According to HSE06+D3(BJ), a neutral Se vacancy in Hf2ZrS3Se3 (space group P31m) (27-atom cell) has a calculated widest gap near the Fermi level of 1.592 eV and a calculated gap between filled and empty levels of 0.000 eV.

At the HSE06 level, a (110) film of Sc3GaO (about 13 Å thick (on the ordered crystal's own axes), with In for the outermost Sc) shows a calculated band gap of 0.00 eV.

At the r²SCAN level, the (110) surface of Mg3Pd2In (space group P4/mmm) (6.6 Å film) shows a calculated band gap of 0.00 eV.

At the r2SCAN+SOC level, Ta3V2C5 (space group I4/mmm) (remark: doubtful: it includes the strain energy of another functional's geometry) shows a formation energy of -0.64 eV/atom.

At the PET-OMat-S (machine-learned potential) level, the (100) surface of BaAg2GeS4 (space group I222) (10.0 Å film) shows a surface energy of 0.29 J/m2.

At the r²SCAN level, the (100) surface of Mg$_{2}$BaSi$_{2}$ (space group I4/mmm, No. 139) (slab thickness = 11.5 Å) shows a mean distance to the nearest neighbour of 2.742 Å, a distance between the film's outermost nuclei of 9.358 Å and a shortest distance between two atoms of 2.384 Å.

According to HSE12+SOC, a film, in (100) orientation, of AuSrP (~8 Å thick, indexed on the ordered crystal's axes, outermost Au replaced by Hg) has a calculated band gap of 0.00 eV.

At the GGA-PBEsol level, CoAl$_{15}$Pd$_{8}$ (space group F-43m, No. 216) shows a density of states within about 0.4 eV of the Fermi level of 0.454 states/eV per atom, a spin polarisation near the Fermi level of -11.97 % and a largest spin moment on one atom of 0.964 μB.

At the SOGGA level, As substituting for Te (site 2 of 3) in 1T'-TaTe2 (space group C2/m) (1 in 18) (remark: doubtful: the cells may differ in a second way, such as a distortion that only some of them made, so their differences needn't come from the stated change) shows a density of states within about 0.4 eV of the Fermi level of 0.399 states/eV per atom.

According to HISS, the (101) surface of CuPd$_{2}$ (space group I4/mmm, No. 139) (slab thickness = 13.2 Å) has a calculated band gap of 0.00 eV.

According to HISS, Mn$_{3}$Cd$_{2}$O$_{8}$ (space group C2/m, No. 12) (remark: not the ground state) has a calculated band gap of 3.89 eV.

According to HSE12s, the (010) surface of TiZr$_{2}$C$_{2}$ (space group C2/m, No. 12) (slab thickness = 7.0 Å) has a calculated band gap of 0.00 eV.

At the GGA-PBEsol level, a neutral vacant gallium site (VGa) (next to 1 Ga and 1 Pd) in Ga$_{3}$PdSr$_{3}$ (space group P-1, No. 2) (28-atom supercell) shows a density of states within about 0.4 eV of the Fermi level of 0.719 states/eV per atom.

At the HSE06 level, the (110) surface of PdPt$_{2}$ (space group I4/mmm, No. 139) (slab thickness = 9.8 Å) shows a work function of 5.53 eV.

At the r²SCAN level, a neutral interstitial nitrogen atom ($\mathrm{N_{i}}$) in In$_{5}$Rh (space group Pmma, No. 51) (24-atom supercell) shows a largest shift of a host atom of 0.374 Å.

According to r²SCAN, Cd$_{2}$MgSe$_{2}$Te (space group Cmc2$_{1}$, No. 36) has a formation energy of -0.91 eV/atom.

According to GGA-PBEsol, AlNi$_{3}$Nb$_{2}$ (space group P6$_{3}$/mmc, No. 194) has a volume of 13.1 Å³/atom.

According to GGA-PBEsol, the (11-20) surface of SnPb$_{4}$S$_{4}$Te (space group R3m, No. 160) (slab thickness = 8.5 Å) (remark: doubtful: the cells may differ in a second way, such as a distortion that only some of them made, so their differences needn't come from the stated change) has an electron affinity of 3.50 eV.

At the PET-OMAD-S (machine-learned potential) level, In$_{4}$CdAs$_{4}$Se (space group R3m, No. 160) shows a bulk modulus of 53 GPa.

At the r²SCAN level, SnTa (space group P2$_{1}$3, No. 198) shows a formation energy of 0.05 eV/atom.

At the r2SCAN+rVV10 level, W2Te3Se3 (space group P-1) shows a volume of 23.5 Å³/atom.

According to r²SCAN, N substituting for O (site 5 of 7) in LaTi3O7 (space group P21/m) (1 in 28) (remark: doubtful: a missing or small moment may come from starting with too little spin, or none) has a density of states within about 0.4 eV of the Fermi level of 0.213 states/eV per atom.

At the HSE06 level, a neutral gallium-on-indium antisite defect (GaIn) (site 2 of 2) in Ga$_{5}$In$_{3}$As$_{8}$ (space group Fmm2, No. 42) (relative to the pure elements, supercell of 32 atoms) (remark: doubtful: it includes the strain energy of another functional's geometry) shows a formation energy of -0.22 eV.

At the GGA-PBEsol level, the (110) surface of AlIrNbLi (space group F-43m, No. 216) (slab thickness = 8.6 Å) shows a work function of 3.73 eV.